Calculated properties

According to revTPSS, ordered Sn0.6Ge0.4 in P4/mbm (ε_[110] = -0.5%, uniaxial) has a density of states within about 0.2 eV of the Fermi level of 0.478 states/eV per atom.
According to PBEsol, AlSc2Mg in Fm-3m has a lowest optical phonon at the zone centre (negative if imaginary) of 212.0 cm⁻¹.
According to r2SCAN+rVV10, AlGa5N5P in Cm has a volume of 12.5 Å³ per atom.
According to PBE, MnHgS2 in P3m1 (remark: not the ground state) has a lowest optical phonon at the zone centre (negative if imaginary) of 36.22 cm⁻¹.
At the rev-vdW-DF2 level, 2H-tungsten(IV) telluride shows a volume of 25.5 Å³ per atom.
According to PBE, Ge3N4 in I-43d (+0.75% biaxial strain in the (111) plane) has a hole mass (harmonic mean over directions) of 1.494 m_e.
At the SevenNet-0 (machine-learned potential) level, SnZn2GeO6 in R3 (+3% (10-10) biaxial strain) shows an energy relative to the unstrained cell of 16.59 meV/atom and a mean in-plane stress, positive in tension of 7.926 GPa.
At the PBE+D3(BJ) level, a 2D form of ordered In0.5Ga0.5Se (remark: doubtful) shows an electron affinity of 4.32 eV.